First-principles data

According to GGA-PBEsol, Ga5AlAs6 (P-4m2) (at p = 6 GPa) (remark: doubtful) has an electron band mass of 0.09 m₀.
According to GGA-PBEsol, Ti2VPtAl4 (Pmmm) (at 4 GPa) has a theoretical density of 6.421 g cm⁻³, a mean NN distance of 2.698 Å and an average Al-site bond length (first coordination sphere) of 2.712 Å.
At the GGA-PBEsol level, ordered GeS0.25Se0.25Te0.5 (Pm) shows a shortest Se–neighbor distance in the first coordination shell of 2.644 Å and a longest center-to-vertex distance in the Se coordination polyhedron of 3.133 Å.
At the AM05 level, Cu3Au-type Pt3Zn (uniaxial strain ε = +2% along [001]) (remark: doubtful) shows a mean Fermi speed of 4.064 10⁵ m/s.
According to MACE-MPA-0 (machine-learned potential), Pt4Co2Ge3 (Amm2) (-0.5% equibiaxial strain in (001)) has an atomic volume of 14.4 Å³ per atom.
According to GGA-PBE, TiVSi2 (Cmmm) has a formation energy per atom of -0.40 eV/atom.
At the r²SCAN level, CoRu3Si4 (Pm) (at p = 8 GPa) shows a total magnetic moment per atom of 0.11 μ_B/atom.
At the MACE-MPA-0 (machine-learned potential) level, ordered CuCd0.5Zn0.5O2 (P4/mmm) shows an atomic volume of 10.8 Å³ per atom.